Calculated properties

(3 1 0) Al$_4$Cu$_3$O$_{12}$Y surface in Im$\bar{3}$, no. 204
functional: DFT (r2SCAN)
remark: may be polar
surface energy per unit area: 2.05 J m⁻²

(0001) Co$_3$Fe$_2$Mn surface in P$\bar{3}$m1, no. 164
functional: DFT (r2SCAN)
surface energy per unit area: 2.88 J m⁻²

TiTaSb3S4 in P1, (001) surface
functional: r2SCAN+D4
surface energy per unit area: 0.14 J m⁻²

Cu2Al2Te3Se in C2, (210) surface
functional: r2SCAN+rVV10
surface energy per unit area: 0.58 J m⁻²

(1 0 2) CaNNi surface in P4$_2$/mmc, no. 131, ISPIN = 1
functional: DFT (r2SCAN)
surface energy per unit area: 1.54 J m⁻²

MgZr2N3 in Pnma, (102) surface
functional: DFT (r2SCAN)
surface energy per unit area: 1.53 J m⁻²

($\bar{1}$ 1 1) AsHf$_2$Rh$_7$Sb$_6$Ta$_4$ surface in P1, no. 1
functional: DFT (r2SCAN)
remark: may be polar
surface energy per unit area: 1.79 J m⁻²

Ba12H5I12F7 in P222, (001) surface
functional: DFT (r2SCAN)
surface energy per unit area: 0.09 J m⁻²

Cs4KTiWO3F9 in Pm, (110) surface
functional: DFT (r2SCAN)
surface energy per unit area: 0.36 J m⁻²

(1 1 1) OsV surface in Pm$\bar{3}$m, no. 221
functional: DFT (r2SCAN)
surface energy per unit area: 3.21 J m⁻²

reidite (O$_4$SiZr) in I4$_1$/a, no. 88, (0 0 1) surface plane
functional: DFT (r2SCAN)
surface energy per unit area: 1.15 J m⁻²

(0 1 0) K$_2$S$_5$Sn$_2$ surface in C2/c, no. 15
functional: DFT (r2SCAN)
surface energy per unit area: 0.21 J m⁻²

Ti3PtN in Pm-3m, (100) surface
functional: DFT (r2SCAN)
surface energy per unit area: 2.25 J m⁻²

(0001) KLaTe$_4$Th$_2$ surface in R$\bar{3}$m, no. 166
functional: DFT (r2SCAN)
surface energy per unit area: 0.39 J m⁻²

(0 3 1) O$_8$PtSn$_3$ surface in Pmn2$_1$, no. 31
functional: r2SCAN+rVV10
remark: may be polar
surface energy per unit area: 1.75 J m⁻²

(0 1 0) C$_3$K$_5$N$_6$Tl surface in P1, no. 1
functional: DFT (r2SCAN)
surface energy per unit area: 0.30 J m⁻²

O7 Pb1 Sm2 Zr1 in Imma, (101) surface plane
functional: DFT (r2SCAN)
remark: may be polar
surface energy per unit area: 1.08 J m⁻²

(0001) BBiS$_3$ surface in R$\bar{3}$, no. 148
functional: r2SCAN+rVV10
surface energy per unit area: 0.14 J m⁻²

(11$\bar{2}$0) F$_8$S surface in R$\bar{3}$, no. 148
functional: r2SCAN+rVV10
surface energy per unit area: 0.07 J m⁻²

(11$\bar{2}$1) NaSbTe$_2$ surface in P$\bar{3}$m1, no. 164
functional: r2SCAN+rVV10
surface energy per unit area: 0.40 J m⁻²

(3 1 0) CGa$_3$Ta$_2$Zr$_3$ surface in Cmcm, no. 63
functional: DFT (r2SCAN)
surface energy per unit area: 2.03 J m⁻²

NiPd3 in P4/nmm, (110) surface
functional: DFT (r2SCAN)
surface energy per unit area: 1.81 J m⁻²

(1 1 0) CoSb$_2$Ti$_5$ surface in I4/mcm, no. 140
functional: DFT (r2SCAN)
surface energy per unit area: 1.21 J m⁻²

(0001) AlGa$_2$Zr surface in P$\bar{3}$m1, no. 164
functional: DFT (r2SCAN)
surface energy per unit area: 0.73 J m⁻²